Calculated properties

Ag2BiCuSe4 in I-42m, no. 121
functional: r2SCAN+rVV10
volume: 26 Å³/atom

Mg2ZnTe3 in Cmc21, no. 36
functional: r2SCAN+rVV10
volume: 32 Å³/atom

RaPt5Si12 in C2/m, no. 12
functional: r²SCAN
volume: 17 Å³/atom

SrAuGa in Pnma, no. 62
functional: r2SCAN+rVV10
volume: 23 Å³/atom

ZrSe2 in R-3m, no. 166
functional: r2SCAN+rVV10
volume: 28 Å³/atom

Ho2C2Se in C2/c, no. 15
functional: r²SCAN
volume: 18 Å³/atom

BaNi4O8 in P-1, no. 2
functional: r2SCAN+U
volume: 13 Å³/atom

Ti2MoIr in Fm-3m, no. 225
functional: r2SCAN+rVV10
volume: 15 Å³/atom